formula & space group & system & theory & remark & result \\
\hline
titanite-type CaGe2O5 & C2/c, No. 15 & germanium vacancy, 4e Wyckoff site, (x, y, z) = (0, 0.69, 0.25) & r2SCAN with HSE06 band edges & further charges may be stable & transition level (0/2−) above Ev 2.38 eV; transition level (0/2−) below Ec 2.25 eV; triple acceptor level (2−/3−) above Ev 2.83 eV; triple acceptor level (2−/3−) below Ec 1.80 eV; transition level (3−/4−) above Ev 3.27 eV; transition level (3−/4−) below Ec 1.35 eV \\
BaBi2O6 & P-31m & (0001) surface, ending in half a plane of Ba over 3 O, from the bulk band edges & hybrid DFT (HSE06) & - & ionization energy 6.05 eV \\
Cu2GaAlSe4 & I-42m, No. 121 & samarium incorporated on the copper sublattice, under the most favorable growth conditions for the defect & r2SCAN with HSE06 band edges & - & defect formation energy at the valence band maximum (q = +2) 1.34 eV; defect formation energy at the valence band maximum (q = 0) 3.55 eV \\
NdEr3S6 & P2_1/m, No. 11 & interstitial sulfur, under the most favorable growth conditions for the defect & r2SCAN with HSE06 band edges & further charges may be stable & defect formation energy at the valence band maximum (q = 0) 1.16 eV; defect formation energy at the valence band maximum (q = -1) 3.60 eV; defect formation energy at the valence band maximum (q = -2) 5.40 eV \\
Ca2HfZrO6 & P2_1/c, No. 14 & oxygen vacancy, lattice site 4e (0.35, 0.04, 0.25), growth environment where the defect forms most readily & r2SCAN with HSE06 band edges & further charges may be stable & formation energy (EF = Eg/2) -0.77 eV \\
ZnBe2Se3 & Cc, No. 9 & interstitial selenium & r2SCAN with HSE06 band edges & further charges may be stable & number of unpaired electrons in the +2 charge state 0.00; number of unpaired electrons in the +1 charge state 1; number of unpaired electrons in the 0 charge state 0.00; number of unpaired electrons in the -2 charge state 0.00 \\
CaB4O7 & Pmn21 & (100) surface, ending in B over 2 O, from the bulk band edges & DFT (r2SCAN) & - & electron affinity χ 1.09 eV \\
Ba3AgUS6 & R-3c, No. 167 & (01-12) surface, terminated by a half layer of BaAg over S & r2SCAN+rVV10 & - & displacement of surface barium atoms away from the middle of the slab -0.16 Å; displacement of surface silver atoms away from the middle of the slab 0.13 Å \\
Mo2Cu3Ga8 & I-43d, No. 220 & (100) surface, terminated by a half layer of Cu over Mo2Cu & DFT (r2SCAN) & - & surface energy per unit area 1.61 J/m² \\
Cu4Ga3AlSe8 & P1, No. 1 & (001) surface, terminated by Cu over Se, Cu, Se and Al, from the bulk band edges & DFT (r2SCAN) & - & electron affinity χ 4.31 eV \\
Mg2GeSiN4 & Pmn2_1, No. 31 & silicon vacancy, under the most favorable growth conditions for the defect & r2SCAN with HSE06 band edges & further charges may be stable & formation energy (EF = Eg/2) 7.11 eV \\
Sr4Hf1.143Ti1.857O10 & I4/mmm, No. 139 & statistically disordered mixed crystal & hybrid DFT (HSE06) & - & computed Eg 3.78 eV \\
MgTi0.25Ge0.75O3 & R-3, No. 148 & statistically disordered mixed crystal & DFT (r2SCAN) & - & mean atomic volume 9.8 A^3/atom \\
CaZrGeO5 & P-1, No. 2 & nitrogen incorporated on the oxygen sublattice, 2i Wyckoff site with reduced coordinates (0.31, 0.89, 0.63) & DD-RSH-CAM & further charges may be stable & acceptor level (0/1−) above Ev 3.60 eV; acceptor level (0/1−) below Ec 3.72 eV \\
Ba4Ti3O10 & I4/mmm & (001) surface, ending in BaO over TiO2, from the bulk band edges & DFT (r2SCAN) & - & electron affinity χ 0.97 eV \\
Ge4SeS3 & P-1, No. 2 & sulfur vacancy, 2i Wyckoff site with reduced coordinates (0.3, 0.81, 0.85) & hybrid DFT (HSE06) & further charges may be stable & transition level (2+/0) above Ev 0.55 eV; transition level (2+/0) below Ec 1.09 eV; transition level (0/2−) above Ev 0.88 eV; transition level (0/2−) below Ec 0.76 eV \\
chalcopyrite-ordered Ga2SbAs & - & antimony-on-gallium antisite defect, under the most favorable growth conditions for the defect & r2SCAN+rVV10 with HSE06 band edges & - & defect formation energy at the valence band maximum (q = +2) 0.93 eV; defect formation energy at the valence band maximum (q = +1) 1.28 eV; defect formation energy at the valence band maximum (q = 0) 1.97 eV; defect formation energy at the valence band maximum (q = -1) 3.37 eV; defect formation energy at the valence band maximum (q = -2) 4.60 eV \\
BaCoOS & Cmcm, No. 63 & (100) surface, terminated by BaCoOS over BaCoOS, from the bulk band edges & DFT (r2SCAN) & - & electron affinity χ 2.58 eV \\
SrCa3Te4 & Cmmm, No. 65 & strontium vacancy, under the most favorable growth conditions for the defect & r2SCAN+rVV10 with HSE06 band edges & - & formation energy (EF = Eg/2) 0.77 eV \\
In7GaO12 & C2/c & (110) surface, ending in InO3 over 2 In, from the bulk band edges & DFT (r2SCAN) & - & electron affinity χ 4.54 eV \\
ZnAu2F8 & P21/c & Fe on Zn's site & r2SCAN with HSE06 band edges & - & ZPL energy for hole capture by the 0 charge state 2.26 eV; E_rel (h⁺ capture at q = 0) 0.36 eV; mean phonon energy ħω for hole capture at q = 0 61 meV; Huang–Rhys factor (lower bound) for hole capture in the 0 charge state 5.9; classical barrier ΔEb for non-radiative hole capture in the 0 charge state 2.49 eV; luminescence peak if a centre of charge 0 captures a hole radiatively 1.90 eV \\
CuTi(PO4)2 & P2_1/m, No. 11 & (010) surface, terminated by O over O and CuTiP2O4, from the bulk band edges & DFT (r2SCAN) & - & electron affinity χ 6.23 eV \\
delafossite copper scandium oxide & R-3m, No. 166 & carbon incorporated on the oxygen sublattice, under the most favorable growth conditions for the defect & r2SCAN with HSE06 band edges & - & defect formation energy at the valence band maximum (q = +2) 6.77 eV; defect formation energy at the valence band maximum (q = +1) 7.11 eV; defect formation energy at the valence band maximum (q = 0) 7.46 eV; defect formation energy at the valence band maximum (q = -1) 9.20 eV; defect formation energy at the valence band maximum (q = -2) 11.49 eV \\
CaMg3GeN4 & Cm, No. 8 & nitrogen vacancy, site at 0.73 0 0.33, multiplicity 2, Wyckoff letter a & r2SCAN with HSE06 band edges & further charges may be stable & ZPL (e⁻ capture at q = +2) 2.00 eV; relaxation energy E_rel (electron capture, initial charge +2) 0.83 eV; average phonon energy for electron capture in charge state +2 47 meV; Huang–Rhys factor S (lower bound, electron capture, q = +2) 17.7; classical barrier for electron capture by multiphonon emission at a center of charge +2 0.41 eV; emission peak energy for radiative electron capture in charge state +2 1.17 eV \\